DFT results

YTaO4 (space group P21, #4) was studied in DFT (r2SCAN), where its shortest distance from Ta to another atom equals 1.965 Å.